Calculated properties

[r2SCAN] LaNiPRhSb(101) surface (P4/nmm, No. 129), top layer La, then NiP: work function = 3.09 eV
[HSE06] CaF2Na2O7Si2Zr (P2_1/c, No. 14), sulfur replacing fluorine, crystallographic site 4e, x/a = 0.37, y/b = 0.13, z/c = 0.99 (remark: further charges may be stable): transition level above valence band (+3/+1) = 1.61 eV, transition level below conduction band (+3/+1) = 5.13 eV, transition level above valence band (+1/0) = 2.49 eV, transition level below conduction band (+1/0) = 4.25 eV, transition level above valence band (0/-1) = 3.00 eV, transition level below conduction band (0/-1) = 3.74 eV